DFT results

Sc$_{3}$Ca$_{5}$ (space group Cmmm, #65); DFT (LDA); average DOS within approximately ±0.4 eV of the Fermi level: 1.909 states/eV per atom